DFT results

Within DFT-r2SCAN, Os_Hf in monoclinic HfO2 (overall spin moment 1 μB when the defect charge is -3, 0 μB when it is -4, metastable arrangement when it is -3) (remark: one charge is never the lowest (negative U); such energies were too low in their lab check) is found to have an Eem for electron capture at q = -3 (vertical, if radiative) of 0.26 eV and a vertical photoionisation energy for electron release from charge state -4 of 1.98 eV.